DFT results

* Ta4N5 (I4/m): DFT (r2SCAN) formation energy -1.3 eV/atom
* Pt5Te4 (P2_1/c): DFT (r2SCAN) bulk modulus 124 GPa
* MgBe2Se3 (Cmc2_1): Slack's formula on r²SCAN's elastic constants lattice thermal conductivity at 300 K by Slack's formula 4.8 W/(m K)
* Li4CuGa3 (P-4m2): DFT (r2SCAN) net magnetic moment 0.0 μB/atom
* MgZn2Se3 (Cmc21): HSEsol net magnetic moment 0.0 μB/atom
* hexagonal Pd2Ge, (30-32) face: r²SCAN+rVV10 work function 4.7 eV
* LaCuGe2 (Cmcm), elements: Cu and Ge: DFT (r2SCAN) energy of the cheapest swap of Cu and Ge 0.69 eV
* Ta6C3N (R3), (10-14) face: r²SCAN+rVV10 surface energy 3.2 J/m2
* SnSe3 (P2_1/m): hybrid DFT (HSE06) calculated band gap 0.0 eV
* RbLa2Ti2TaO10 (P4mm): DFT (r2SCAN) calculated band gap 2.6 eV
* Cu2ZnO4 (I4_1/amd): DFT (r2SCAN) formation energy -0.9 eV/atom
* MnAs2O6 (P-31m): PBEsol+DMFT at 600 K with no U on the anions photon energy at which an insulator's absorption reaches 5 per μm by DMFT 3.6 eV, absorption coefficient at 633 nm by DMFT 0.0 per μm, reflectance at 633 nm by DMFT 12 %, gap of the paramagnet in DMFT's optics 2.2 eV, solar absorptance of a 200 nm film by DMFT 3.6 %